Computed values

pyrite-type palladium diselenide, Bi on the Pd site, 1 out of 8 / HSE06 (remark: doubtful: it includes the strain energy of another functional's geometry) / substitution energy: 0.98 eV
CdInGaO4 in Cm, F substituting for O (next to 2 Cd, 1 Ga and 1 In), 1 in 16 / HSE06 (remark: doubtful: it includes the strain energy of another functional's geometry) / substitution energy: -0.48 eV
SrGa2B2O7 in #155, Ge on the B site, 1 out of 8 / PET-OMat-S+D3(BJ) (machine-learned potential) / substitution energy: 3.41 eV
tetragonal ZnV2O4, Si on the Zn site, 1 out of 4 / HSE06 (remark: not the ground state; doubtful: it includes the strain energy of another functional's geometry) / substitution energy: -0.81 eV
iron trigallide (FeGa3) in #136, Ta on the Ga site (2-fold site), 1 out of 24 / r²SCAN (remark: doubtful: it includes the strain energy of another functional's geometry) / substitution energy: 1.56 eV
Cd3PI3 in Pm, Si substituting for P, 1 in 4 / HSE06 / substitution energy: 2.34 eV
Nb4MoCN4 in P3m1, Ta substituting for Nb (site 2 of 4), 1 in 16 / PBEsol / substitution energy: -0.03 eV
FeSi in Pm-3m, Ge substituting for Si, 1 in 16 / PBEsol / substitution energy: 1.29 eV
Sr2LaCoMnO7 in #107, N on the O site (next to 1 Co and 1 Mn), 1 out of 28 / PBEsol / substitution energy: 3.89 eV
stannite copper cadmium tin selenide, N on the Se site, 1 out of 16 / r2SCAN+D3(BJ) / substitution energy: 2.31 eV
VAl2 in #70, Ge on the Al site (next to 8 Al and 4 V), 1 out of 32 / PBEsol (remark: doubtful: it relaxed to a cell whose proportions differ from the given one's by over 8%) / substitution energy: 0.22 eV
Cr4VTe8 in #164, Sb on the Te site (4-fold site), 1 out of 16 / HSE06 (remark: doubtful: it includes the strain energy of another functional's geometry) / substitution energy: 1.25 eV
In6PAsSb4 in #1, Sn on the Sb site (site 3 of 4), 1 out of 8 / LDA (remark: doubtful: it includes the strain energy of another functional's geometry) / substitution energy: 0.63 eV
CdI2-type SiS2 in P-3m1, C substituting for S, 1 in 48 / LDA (remark: doubtful: it includes the strain energy of another functional's geometry) / substitution energy: 4.72 eV
YPtCuGa2 in #129, Au on the Pt site, 1 out of 6 / PET-OMAD-S (machine-learned potential) (remark: doubtful: it relaxed to a cell whose proportions differ from the given one's by over 8%) / substitution energy: 0.75 eV
HfCoSi in #62, Bi on the Co site, 1 out of 8 / PBEsol / substitution energy: 4.18 eV